Calculated properties

MoZn3 (Pm-3m, No. 221) was studied in r²SCAN, where its formation energy per atom equals -0.08 eV per atom. Within r²SCAN, TaOsC (P3m1) is found to have a cell volume per atom of 12.9 Å³/atom. Pt2TiGe (Cmcm, No. 63) was studied in r²SCAN, where its crystal density equals 13.78 g/cm^3, its energy above the lowest-energy combination of other phases equals 153 meV atom⁻¹, its cohesive energy equals 5.70 eV per atom and its DOS at the Fermi level equals 0.28 per eV per atom. TaRhZn (Cmcm) (no spin) was studied in r²SCAN, where its formation energy per atom equals -0.26 eV per atom. Within r²SCAN, Ba2IrO5 (Pnma, No. 62) is found to have a bulk modulus B_0 of 90 GPa. Within r2SCAN+rVV10, ZnGa2HfS6 (C2, No. 5) is found to have a net magnetization of 0.00 μB per atom. MnSi2 (I4/mmm, No. 139) was studied in r2SCAN+rVV10, where its cell volume per atom equals 11.6 Å³/atom. Within r²SCAN, HfNbMn4Al2 (P4/mmm) is found to have a cell volume per atom of 15.3 Å³/atom. InB (P-3m1) was studied in r²SCAN, where its cell volume per atom equals 18.0 Å³/atom. Within r2SCAN+U, Ni2FeF7 (P-1, No. 2) is found to have a formation energy per atom of -2.43 eV per atom. AuRhGe2S6 (P2_1/c, No. 14) was studied in r2SCAN+rVV10, where its calculated energy gap equals 1.21 eV. Within r2SCAN+rVV10, GeSeS3 (C2/c, No. 15) is found to have a net magnetization of 0.00 μB per atom. Sc2WCoOs4B2 (P4/mbm, No. 127) was studied in PBEsol, at 300 K with vibrations, where its finite-temperature volume V at room temperature (DFT-PBEsol, vibrations included) equals 13.04 Å³/atom. Within PBE0, FeRhO3 (P63/mmc) is found to have a calculated energy gap of 3.05 eV. Nb2SeS2 (C2) was studied in r2SCAN+rVV10, where its crystal density equals 5.72 g/cm^3, its energy above the lowest-energy combination of other phases equals 4 meV atom⁻¹ and its cohesive energy equals 5.73 eV per atom. HfP2Se7 (P1) was studied in r2SCAN+rVV10, where its crystal density equals 4.98 g/cm^3, its energy above the lowest-energy combination of other phases equals 44 meV atom⁻¹ and its cohesive energy equals 3.74 eV per atom. Mn22AgB6 (Fm-3m, No. 225) was studied in r²SCAN, where its formation energy per atom equals -0.13 eV per atom. PtSnO (R-3m) was studied in r2SCAN+rVV10, where its net magnetization equals 0.00 μB per atom. Within r²SCAN, SrLa3SbSe4 (C2/m, No. 12) is found to have a cell volume per atom of 32.0 Å³/atom. AgSiTe2 (P4/nmm) was studied in r2SCAN+rVV10, where its crystal density equals 6.70 g/cm^3, its energy above the lowest-energy combination of other phases equals 175 meV atom⁻¹, its cohesive energy equals 3.16 eV per atom and its DOS at the Fermi level equals 0.42 per eV per atom. Within HSE, V2TcO7 (Pa-3, No. 205) is found to have a site magnetic moment (max.) of 1.60 Bohr magnetons, a μ_0M of 0.00 T and an energetic preference for ferromagnetism over the lowest-lying alternative ordering of -40 meV per magnetic atom. Within GGA-PBEsol, Ni2Pd4In (Cmmm) is found to have a cell volume per atom of 14.0 Å³/atom. Within derived from AFQMC on cohesion (with the RPA's size correction), kesterite Cu2ZnGeS4 (I-4, No. 82) is found to have a cohesive energy gain due to electron correlation of 1.75 eV per atom. The (101) surface of HfNiSi (Pnma) (no spin) was studied in r²SCAN, where its γ_surf equals 2.32 J/m².